First-principles data

monoclinic HfO₂, vacancy on the oxygen sublattice neighboring a fluorine-for-oxygen substitution, 4-fold Hf-coordinated O site (mean distance 2.20 Å) and 3-fold Hf-coordinated O site (mean distance 2.08 Å), total magnetic moment 0 μB for q = +1 and 1 μB for q = 0 by DD-r²SCAN + one-dimensional multiphonon theory with HSE06 coupling (remark: from an extrapolated curve; near or past the s-wave limit, so it only shows fast capture; such values missed their lab check badly, and real capture can be far faster) => direct multiphonon capture cross-section at 300 K (electron capture at charge +1) 1.1e-13 cm²